Computed values

| Crystal | Symmetry | Method | Remark | Formation energy [eV per atom] |
|---|---|---|---|---|
| Ta7NbPt4 | I4mm | DFT (r2SCAN) | - | -0.47 |
| YAlCO | R-3m, #166 | SOGGA11 | - | -1.67 |
| TiVCu2Ge4 | P4mm, #99 | PET-OMAD-S (machine-learned potential) | - | -0.30 |
| HfRhPtAu | Pmmm, #47 | PET-OMAD-S (machine-learned potential) | - | -0.85 |
| Ag5AuZn4 | C2 | hybrid DFT (HSE06) | - | -0.09 |
| LaScIn2N4 | C2/m | DFT-PBEsol | - | -0.73 |
| NaAg2YCl6 | R-3, #148 | SevenNet-l3i5 (machine-learned potential) | - | -1.50 |
| SrAgPO4 | Cmcm | PBEsol+D3(BJ) | doubtful: it includes the strain energy of another functional's geometry | -2.18 |
| La4SnSeS2 | I-4m2, #119 | hybrid DFT (HSE06) | - | -1.94 |
| Cu2SbPS8 | C2, #5 | DFT (LDA) | - | -0.09 |
| KAgZn3S3O | Cm | hybrid DFT (HSE06) | - | -0.89 |
| Ba2WO4 | I4/mmm, #139 | DFT-PBEsol | - | -2.54 |
| In5GaP4Sb2 | C222, #21 | MACE-MPA-0 (machine-learned potential) | - | -0.18 |
| YIn2Ga2 | I4/mmm, #139 | WC | - | -0.15 |
| BaSrPt2O6 | Amm2, #38 | DFT-PBEsol | - | -1.56 |
| CuCoZnGa | F-43m, #216 | MS-PBEl | - | -0.16 |